Simulation summary

r2SCAN gives V3MoFe2 [Cmmm] an atomic volume of 13 Å³/atom.

r2SCAN predicts that tetragonal Bi2Pd9Mg [#123] has a Pd 4d PDOS at E_F (states/eV/Pd atom) of 0.22, a Bi 6s PDOS at E_F (states/eV/Bi atom) of 0.016 and a Bi 6p PDOS at E_F (states/eV/Bi atom) of 0.16.

r2SCAN predicts that LaNi4Ga [Cmmm] has an interband ε_2 at 0.5 eV of 120, an interband ε_2 at 0.75 eV of 65, an interband ε_2 at 1 eV of 52, an interband ε_2 at 1.25 eV of 39, an interband ε_2 at 1.5 eV of 29 and an interband ε_2 at 2 eV of 19.

r2SCAN+rVV10 gives Rb2MnZr3S8 [R3m] an average electron effective mass of 1.00 m_e.

r2SCAN+rVV10 gives orthorhombic Bi2InRb3 [#72] an occupied Bi 6s band center relative to the valence band maximum of -9.81 eV, an occupation n_6p per Bi atom of 4.1 and an occupied Bi 6p band center relative to the valence band maximum of -0.97 eV.

r2SCAN+U+rVV10 predicts that monoclinic VCl3·6H2O [#14] has an O–H nearest-neighbor distance of 0.97 Å, a V–O nearest-neighbor distance of 2.00 Å and a H–Cl nearest-neighbor distance of 2.05 Å.

r2SCAN+U gives rhombohedral CoNa6Cl8 [#166] a hole effective mass in the ab plane of 4.5 m_e and an effective mass of holes in the c direction of 4.5 m_e.

r2SCAN gives orthorhombic CuBiSrS3 [#62] a r2SCAN E_g w/o SOC of 1.29 eV.

r2SCAN gives tetragonal Ga2Rh4NiSc [#123] a Bader partial charge averaged over Sc sites of 1.57 e, a Bader partial charge averaged over Ni sites of 0.27 e, a Bader partial charge averaged over Rh sites of -0.69 e and a Bader partial charge averaged over Ga sites of 0.46 e.

r2SCAN gives orthorhombic PaRb3O4 [#65] a ⟨V_Bader⟩(Rb) of 26.1 Å^3, a ⟨V_Bader⟩(Pa) of 16.8 Å^3 and a ⟨V_Bader⟩(O) of 16.9 Å^3.

r2SCAN predicts that tetragonal Ga4Pt4Pd5 [#87] has a σ_abs/V for a small spherical nanoparticle in water at λ = 400–700 nm of 20 μm²/μm³ and a σ_abs/V for a small spherical nanoparticle in water at λ = 700–1350 nm of 5.1 μm²/μm³.

r2SCAN gives monoclinic ZrAgTlSeS2 [#11] an energy above hull (E_hull) of 0.0 meV/atom, a cohesive energy of 4.24 eV per atom, a calculated density of 6.22 g/cm3 and a heat of formation with spin-orbit effects included of -1.031 eV per atom.

r2SCAN gives tetragonal Ir3CoY2Ge4 [#115] an yttrium electric field gradient (V_zz) of 3.64 ×10²¹ V/m², an electric field gradient asymmetry η at the yttrium nucleus of 0.23, a cobalt electric field gradient (V_zz) of -2.99 ×10²¹ V/m², an electric field gradient asymmetry η at the cobalt nucleus of 0.10, a magnitude of the Co quadrupole coupling constant of 30.4 MHz and a highest-frequency Co NQR line of 6.50 MHz.

r2SCAN+rVV10 gives tetragonal Au4BaSb4 [#86] a barium electric field gradient (V_zz) of 8.30 ×10²¹ V/m², an electric field gradient asymmetry η at the barium nucleus of 0.00, a magnitude of the Ba quadrupole coupling constant of 47.3 MHz, a highest-frequency Ba NQR line of 23.7 MHz, an antimony electric field gradient (V_zz) of -30.0 ×10²¹ V/m² and an electric field gradient asymmetry η at the antimony nucleus of 0.59.

r2SCAN gives tetragonal IrTa2Ti2 [#139] an atomic volume of 16 Å³/atom.

HSE06 predicts that rhombohedral Ir3ScBa4O12 [#166] has a largest magnitude of the magnetisation integrated over one Ir-centred atomic sphere of 0.63 Bohr magnetons and a largest magnitude of the magnetisation integrated over one O-centred atomic sphere of 0.13 Bohr magnetons.

r2SCAN predicts that Y6AsP2S3 [C2/m] has an elastic constant C44 of 91.5 GPa, an elastic constant C55 of 51.8 GPa, an elastic constant C66 of 49.0 GPa, an elastic constant C15 of 20.6 GPa, an elastic constant C25 of -9.9 GPa and an elastic constant C35 of -6.5 GPa.

r2SCAN predicts that orthorhombic MnY2SrN4 [#63] has a ⟨V_Bader⟩(Sr) of 17.9 Å^3, a ⟨V_Bader⟩(Y) of 13.0 Å^3, a ⟨V_Bader⟩(Mn) of 9.0 Å^3 and a ⟨V_Bader⟩(N) of 16.3 Å^3.

r2SCAN + spin-orbit coupling gives hexagonal ZnKSb [#187] a valence-band spin-splitting energy of 0.00 meV and a spin splitting Δ_CB of 0.00 meV.

r2SCAN+rVV10 predicts that rhombohedral ZnCuCa2 [#160] has a L* value of 88, a CIELAB a* (+ red, − green) of 2, a b* coordinate in CIELAB colour space of 5 and a metric chroma C*_ab of 5.

r2SCAN+rVV10 predicts that monoclinic BiMo2O10 [#11] has an occupation n_6s per Bi atom of 1.8, an occupied Bi 6s band center relative to the valence band maximum of -8.51 eV, an occupation n_6p per Bi atom of 1.1, an occupied Bi 6p band center relative to the valence band maximum of -4.42 eV, an occupation n_4d per Mo atom of 3.4 and an occupied Mo 4d band center relative to the valence band maximum of -4.96 eV.

r2SCAN gives hexagonal Ta3TiB8 [#191] a density of states at the Fermi level with spin-orbit coupling of 0.26 per eV per atom and an E_coh with spin-orbit coupling of 7.19 eV per atom.

r2SCAN gives trigonal IrSc2Sr3O9 [#164] a mean Ir spin magnetic moment including the spin polarization it induces of 2.82 Bohr magnetons.

r2SCAN gives orthorhombic ZnLa4Si3 [#25] a ⟨V_Bader⟩(La) of 26.3 Å^3, a ⟨V_Bader⟩(Zn) of 24.2 Å^3 and a ⟨V_Bader⟩(Si) of 27.5 Å^3.